[optB88-vdW//rev-vdW-DF2] elementary step CH₂C(O)CHC(CH)O* + O* → CH₂C(O)CHC(C)O* + OH* on Ru(10-11) (remark: the same calculation in rev-vdW-DF2 missed its lab check): activation energy relative to the separately adsorbed reactants = 1.48 eV
[r2SCAN+rVV10//rev-vdW-DF2] elementary step cyclo[CH(O)CHCHCHCHCH]* + O* -> cyclo[CCHCHCH(O)CHCH]* + OH* on the Mo(110) surface (remark: the same calculation in rev-vdW-DF2 missed its lab check): activation energy relative to the separately adsorbed reactants = 1.80 eV